| compound | space group | case | theory | remark | result |
|---|---|---|---|---|---|
| a 2-atom Ag cluster on Si(100)-(2×1), with one H on each dimer atom | - | unreacted with the surface | r2SCAN+rVV10 | this method missed its lab check | energy of the heaped or upright form less the flat-lying form 0.29 eV |
| gaseous Ga(C5Me5) | - | name: (pentamethylcyclopentadienyl)gallium | binary-encounter-Bethe (BEB) theory on Hartree-Fock orbitals with an ωB97M-V threshold | not checked against measurements | total electron-impact ionization cross section Q_ion(50 eV) 26.1 Å²; total electron-impact ionization cross section Q_ion(70 eV) 27.4 Å²; total electron-impact ionization cross section Q_ion(100 eV) 26.5 Å²; total electron-impact ionization cross section Q_ion(200 eV) 20.9 Å²; total electron-impact ionization cross section Q_ion(500 eV) 12.4 Å²; total electron-impact ionization cross section Q_ion(1000 eV) 7.57 Å² |
| clean (0001)-oriented α-Al2O3 slab | - | ligand transfer O* + CCl4 → O-CCl3* + Cl*, which hands Cl to a top Al atom (originally bonded to 3 O), 1.37 nm² cell | HSE06-D3(BJ)//r2SCAN+rVV10 | not checked against measurements; the saddle may be that of another motion | forward activation barrier starting from the adsorbed reactant 0.63 eV; E_TS relative to the separated reactants -0.21 eV; overall barrier (largest rise from any state to a later one) 0.63 eV |
| loss of one H atom from adsorbed CH3C(C)CH2 to the Al/Ni-terminated NiAl(110) surface, leaving CH3C(C)CH* and H* | - | - | harmonic transition-state theory on RPBE//rev-vdW-DF2 | - | base-10 logarithm of the forward reaction rate constant in s⁻¹ at 200 °C 1.2; base-10 logarithm of the forward reaction rate constant in s⁻¹ at 300 °C 3.3; base-10 logarithm of the forward reaction rate constant in s⁻¹ at 400 °C 4.7; log₁₀(k_−1/s⁻¹), reverse step, per site with θ = 1 for each reacting adsorbate, T = 300 °C 5.2 |
| H at the 70° (10 -6 -4 1)/(8 -6 -2 -9) asymmetric GB in hcp Ru | - | lowest arrangement found, 3.97 solute atoms per nm² | r²SCAN | - | nearest-neighbour H–Ru spacing (minimum) 1.78 Å; avg. Bader charge (H solutes) -0.21 e; mean atomic volume of the H solutes from Voronoi tessellation 10.0 Å3 |
| α-cristobalite SiO2(101) with 4.9 Q³ silanols/nm² | - | Ta atom (in Cl3HOTa; bonded to O and 3 Cl, and to 2 O of the surface) of the adsorbed product of the step O-TaCl4* + H2O → O-TaCl3(OH)* + HCl (earlier: TaCl5 binds at O-H and loses Cl as HCl), coverage 0.61 per nm² | PBEsol ΔSCF on r2SCAN+rVV10 geometries | not checked against measurements; the product may have lower forms; less sure for a transition metal in a compound | Ta 4f7/2 BE shift from Ta with 5 bonded Cl neighbors in TaCl5 vapor -0.67 eV |
| gaseous FeCpH(CO)2⁻ | - | doublet, anion of: dicarbonyl(cyclopentadienyl)hydridoiron | ωB97X-D3(BJ) | - | net atomic charge of iron in the Hirshfeld scheme -0.06 e; Hirshfeld charge on the Cp ligand -0.39 e; Hirshfeld charge of the lone H atom attached to the central Fe atom -0.10 e; q_Hirshfeld per CO ligand -0.23 e; Hirshfeld N_α − N_β for the Fe atom 0.86; sum of Hirshfeld atomic spin populations over the Cp ligand 0.14 |
| Ru(0001) (clean) vs. a-SiO2 (4.1 OH nm⁻²) | - | initial uptake of (ethylcyclopentadienyl)(pyrrolyl)ruthenium after the inhibitor aniline (100 Pa; a full layer wherever it stays), precursor at 10 Pa | transition-state theory on r2SCAN+rVV10 (no better than guessing on published processes) | this method missed its lab check on sticking probabilities; first steps on ideal surfaces, not a film's selectivity; one patch of a glass that a learned potential made; the slab has a lower form; this approach missed its lab check on selectivity; uptake on Ru(0001) may be too high; uptake on SiO2 is rough | base-10 logarithm of the uptake rate on Ru(0001) relative to SiO2 at 250 °C 5.8; base-10 logarithm of the uptake rate on Ru(0001) relative to SiO2 at 350 °C 4.9 |
| Ga2O3 in the amorphous state | - | Ga atom (bonded to 4 O at 1.86 to 1.88 Å), defect-free, quenched sample 1 | r2SCAN with semicore states | such values missed their lab check; a learned potential made the glass | nuclear quadrupole coupling constant C_Q of ⁷¹Ga 20.5 MHz |
| Pt in place of one Mo atom 2.3 Å below the Mo/Si-terminated tetragonal MoSi2(110) surface | - | - | RPBE on rescaled rev-vdW-DF2 geometries | the same calculation in rev-vdW-DF2 missed its lab check on pure metals | ΔE_sub (Pt from Pt(s), Mo to Mo(s)) 1.43 eV; E_segr from a like site at 4.6 Å depth to this site (negative if exothermic) -0.43 eV |
| Se–Ba pair (neutral atoms, isolated) | - | lowest electronic state found, relative to the separate atoms | scalar-relativistic LDA | not checked against measurements | pair potential V(r) at r = 0.3 Å 10960.5 eV; pair potential V(r) at r = 0.35 Å 7455.7 eV; pair potential V(r) at r = 0.4 Å 5132.7 eV; pair potential V(r) at r = 0.45 Å 3622.5 eV; pair potential V(r) at r = 0.5 Å 2650.1 eV; pair potential V(r) at r = 0.6 Å 1520.7 eV |
| substitutional W at a site 4.1 Å below the Cu(111) surface | - | - | RPBE on rescaled rev-vdW-DF2 geometries | the same calculation in rev-vdW-DF2 missed its lab check on pure metals | ΔE_sub (W from W(s), Cu to Cu(s)) 2.14 eV |
| the gas-phase protolysis CoCp(CO)2 + HI → CoI(CO)2 + CpH | - | - | transition-state theory with Eckart tunneling on PW6B95-D3(BJ)//ωB97X-D3(BJ) | the same calculation in ωB97M-V missed its lab check on rates; needs a change of spin, so may be far slower | log10 of the triplet-channel high-pressure limiting rate coefficient in cm³ molecule⁻¹ s⁻¹ at 100 °C -20.3; log10 of the triplet-channel high-pressure limiting rate coefficient in cm³ molecule⁻¹ s⁻¹ at 200 °C -18.6; log10 of the triplet-channel high-pressure limiting rate coefficient in cm³ molecule⁻¹ s⁻¹ at 300 °C -17.4; log10 of the triplet-channel high-pressure limiting rate coefficient in cm³ molecule⁻¹ s⁻¹ at 400 °C -16.6 |
| amorphous 5:1:3 indium-gallium-zinc oxide | - | O atom (bonded to 3 In and 1 Zn; 3.32 Å from the defect) at an O vacancy holding one H (charge -1; as H on metal; the missing O was bonded to 2 In, 1 Ga and 1 Zn; nearest metals In at 1.8 Å, In at 1.9 Å, In at 2.7 Å, In at 3.3 Å and Ga at 3.6 Å) | r²SCAN | such values missed their lab check; a learned potential made the glass; it may ionize in a larger cell; metals trap two of the electrons, and in HSE06 such forms are almost never as stable as charge +1 | oxygen-17 quadrupolar coupling C_Q -1.91 MHz; electric field gradient asymmetry parameter 0.13 |
| aqueous conversion of [VO2(C2H4O2)(H2O)3]⁺ (distorted octahedral, singlet, ligand bound by 1 carboxyl O, protonated at carboxyl O) to [VO2(C2H4O2)(H2O)2]⁺ (trigonal bipyramidal, singlet, ligand bound by 1 carboxyl O, protonated at carboxyl O) | - | balanced by liquid water; ligand, in any protonation state: acetate | ωB97M-V/SMD//B3LYP-D4 with no outer waters | not checked against measurements | ΔG° at 25 °C 5.4 kJ mol⁻¹ |
| Σ57 (871)[-111] symmetric tilt boundary of a bcc tantalum bicrystal | - | - | r²SCAN | not checked against measurements | work of cohesion of the perfect crystal across the grain-boundary planes 5.38 J/m² |
| regular Si-O bond near the interface of orthorhombic Hf0.5Zr0.5O2(100) on amorphous SiO2 | - | 0.6 Å into the amorphous SiO2 from interface 1, total charge 0, reaction: Si-O + H2 → Si-H + H-O | HSE06 + transition-state theory with a kT/h prefactor | one path at one site in one model; may include a change elsewhere in the stack; not checked against measurements | log10(k_f/s⁻¹) with zero-point energy correction at 125 °C -23.3; log10(k_f/s⁻¹) with zero-point energy correction at 400 °C -8.3; zero-point-corrected log10 of the reverse reaction rate in s⁻¹ at 125 °C 5.5; zero-point-corrected log10 of the reverse reaction rate in s⁻¹ at 400 °C 8.8 |
| bixbyite diindium trioxide | Ia-3, no. 206 | Cu at the In position, in its lowest form at each charge | r²SCAN | the supercell may bias an open shell's anisotropy; not checked against measurements | lower bound over defect orientations of the formation energy change per unit tensile biaxial strain in the (001) plane, charge -1, Fermi level at VBM 19 meV/%; biaxial strain coefficient of the defect formation energy ((001) plane, tensile positive), highest value over all orientations, charge state -1, Fermi energy at the valence-band edge 47 meV/%; lowest slope of formation energy vs. tensile strain among defect orientations, uniaxial stress along [110], charge -1, Fermi level at the valence band maximum -25 meV/%; max ∂E_form/∂ε for [110] uniaxial stress, tension positive, maximum taken over orientations, charge state q = -1, ε_F = VBM 57 meV/% |
| InGaZnO4 (indium gallium zinc oxide) | P2/m, no. 10 | antisite Zn on the In sublattice, Ga and Zn ordered in rows, charge 0, spin 1/2, on the In site with 6 O at a mean 2.19 Å, about C2h symmetry, nucleus: In with 6 O at 2.16 to 2.23 Å, 2.18 Å from the atom with the most spin, mean of 4 alike | r2SCAN on HSE06 geometries | the isotropic part lacks core polarization | ¹¹⁵In isotropic hyperfine constant -27.6 MHz; b(¹¹⁵In) (A∥ = a + 2b) -0.43 MHz |
| hcp Zn | P63/mmc | r2SCAN structure | PBEsol | - | a-axis ρ₀λ figure of merit in the constant-mean-free-path approximation 9.99 ×10⁻¹⁶ Ω m²; ρλ along the c axis at constant λ 7.88 ×10⁻¹⁶ Ω m²; ρ_0λ from the directionally averaged conductivity in the constant-mean-free-path approximation 9.17 ×10⁻¹⁶ Ω m² |
| bare TiN(100) surface | - | Mo atom (in MoO2; bonded to 2 O, and to N of the surface) of the adsorbed product of the step MoO2Cl* → MoO2* + Cl* (earlier: MoO2Cl2 dissociates at its bond to Cl), coverage 0.86 per nm² | r2SCAN ΔSCF on r2SCAN+rVV10 geometries | its lab check passed, but had no case like this; its calibration, in a metal, may not carry over; the product may have lower forms; less sure for a transition metal in a compound | E_B(Mo 3d5/2) (E_F = 0, calibrated to one experimental line) 228.66 eV |
| C6H6 adsorbed on Si-terminated Mo3Si(110) | - | - | detailed balance with unit sticking on r2SCAN+rVV10//rev-vdW-DF2 | the same calculation in rev-vdW-DF2 missed its lab check on binding energies | log10 of the rate constant for desorption in s⁻¹ at 200 °C 9.6; log10 of the rate constant for desorption in s⁻¹ at 300 °C 10.5; log10 of the rate constant for desorption in s⁻¹ at 400 °C 11.1 |
| O loss from ReOCl2⁺ to give ReCl2⁺ in the gas phase | - | - | ωB97M-V//ωB97X-D3(BJ) | not checked against measurements; a ground state's spin is unsure | 0 K dissociation energy 6.14 eV |
| amorphous 1:4:1 indium-gallium-zinc oxide | - | Ga atom (bonded to 4 O at 1.80 to 1.86 Å), defect-free, quenched sample 1 | LAK on r2SCAN geometries | such values missed their lab check; a learned potential made the glass | nuclear quadrupole coupling constant C_Q of ⁷¹Ga 11.5 MHz |